ωB97X-D3(BJ) predicts that gaseous [(InF3)2]⁺ (doublet, rearranged, cation of: indium trifluoride dimer) has a lowest Hirshfeld partial charge on any In atom of 1.00 e, a maximum Hirshfeld atomic charge q_max(In) of 1.08 e, a lowest Hirshfeld partial charge on any F atom of -0.24 e, a maximum Hirshfeld atomic charge q_max(F) of -0.07 e, a lowest Hirshfeld atomic spin density among the In atoms of -0.01 and a highest Hirshfeld atomic spin density on any In atom of 0.00.